{"formula": "Ta2MoO7", "sg": "Cm", "xc": "r2SCAN+U+rVV10", "D_calc [g/cm^3]": 6.91, "energy relative to competing phases [meV atom⁻¹]": 89}